We ran r2SCAN+rVV10 on BaScHO2 in P4/mmm and found that its mean atomic volume is 13.8 Å³ per atom.